Simulation summary

A Ga atom (bonded to 4 O at 1.80 to 1.86 Å) in amorphous In-Ga oxide (In:Ga = 1:5) (defect-free, quenched sample 5) was studied in HSE06 on r2SCAN geometries (remark: such values missed their lab check; a learned potential made the glass), where its quadrupole coupling C_Q of ⁷¹Ga equals 11.2 MHz. A Ga atom (bonded to 4 O; 3.07 Å from the defect) at an O vacancy (charge 0; the missing O was bonded to 2 Ga and 1 Zn; nearest metals Ga at 1.4 Å, Ga at 1.5 Å, Zn at 2.1 Å, Zn at 3.1 Å and Ga at 3.1 Å) in amorphous gallium zinc oxide with an atomic Ga:Zn ratio of 2:1 was studied in LAK on r2SCAN geometries (remark: such values missed their lab check; a learned potential made the glass), where its quadrupole coupling C_Q of ⁷¹Ga equals -11.2 MHz. Within LAK on r2SCAN geometries, a Ga atom (bonded to 4 O; 2.52 Å from the defect) at an O vacancy with one H 2.8 Å away (charge -1; as H on metal; the missing O was bonded to 3 Ga; the metals nearest to the vacant site are Ga at 1.5 Å, Ga at 1.6 Å, Ga at 2.3 Å, Ga at 2.9 Å and Ga at 3.1 Å) in amorphous Ga-Zn oxide (Ga:Zn = 5:1) (remark: such values missed their lab check; a learned potential made the glass; metals trap two of the electrons) is found to have a quadrupole coupling C_Q of ⁷¹Ga of -11.3 MHz.